First-principles data

| formula | space group | functional | elastic Debye temperature [K] |
|---|---|---|---|
| RbCOF3 | P21/c | DFT (PBEsol) | 181.3 |